DFT results

According to DFT (r2SCAN), vanadium (V, which isn't a vacancy) on Ga's site in Ga3AlP4 in P-43m (an ordered alloy) has a number of unpaired electrons per defect of charge +1 of 1, a number of unpaired electrons per defect of charge 0 of 2, a number of unpaired electrons per defect of charge -1 of 3, a local magnetic moment on the V atom in charge state +1, within its PAW sphere of 1.13 Bohr magnetons, a local magnetic moment on the V atom in charge state 0, within its PAW sphere of 1.85 Bohr magnetons and a local magnetic moment on the V atom in charge state -1, within its PAW sphere of 2.29 Bohr magnetons.
At the DFT (r2SCAN) level, a Be substitutional on C in Si$_{2}$CN$_{4}$ in Aea2 (remark: the spin is unsure) shows a number of unpaired electrons per defect of charge +4 of 0.0, a number of unpaired electrons per defect of charge +3 of 1, a number of unpaired electrons per defect of charge +2 of 0.0, a number of unpaired electrons per defect of charge 0 of 2, a number of unpaired electrons per defect of charge -1 of 1 and a number of unpaired electrons per defect of charge -2 of 0.0.
According to r2SCAN+rVV10, a Br substitutional on As in ordered AlSb$_{0.5}$As$_{0.5}$ in P-4m2 (ordered alloy) has a number of unpaired electrons per defect of charge +2 of 0.0, a number of unpaired electrons per defect of charge +1 of 1 and a local magnetic moment on the Br atom in charge state +1, within its PAW sphere of 0.01 Bohr magnetons.
At the DFT (r2SCAN) level, K on Ca's site in CaF2 in Fm-3m shows a number of unpaired electrons per defect of charge 0 of 1 and a number of unpaired electrons per defect of charge -1 of 0.0.
According to r2SCAN+rVV10, a C substitutional on Se in paraguanajuatite (Bi$_{2}$Se$_{3}$) (at the 6c position, 3 × Bi at ⟨d⟩ = 2.85 Å) has a number of unpaired electrons per defect of charge -1 of 1 and a number of unpaired electrons per defect of charge -2 of 0.0.
According to DFT (r2SCAN), an interstitial P atom in luzonite Ga$_{0.75}$Al$_{0.25}$As (ordered alloy) (remark: a lower state may be missing) has a number of unpaired electrons per defect of charge +1 of 0.0, a number of unpaired electrons per defect of charge 0 of 1 and a number of unpaired electrons per defect of charge -1 of 0.0.
At the DFT (r2SCAN) level, a Sr substitutional on Al in ordered Ga$_{0.25}$Al$_{0.75}$P in P-43m (ordered alloy) (remark: the spin is unsure) shows a number of unpaired electrons per defect of charge +1 of 2, a number of unpaired electrons per defect of charge 0 of 1, a number of unpaired electrons per defect of charge -1 of 0.0 and a local magnetic moment on the Sr atom in charge state +1, within its PAW sphere of 0.13 Bohr magnetons.
According to DFT (r2SCAN), a P substitutional on Se in ordered ZnSe$_{0.25}$S$_{0.75}$ in P-43m (ordered alloy) (remark: the spin is unsure) has a number of unpaired electrons per defect of charge 0 of 1 and a number of unpaired electrons per defect of charge -1 of 0.0.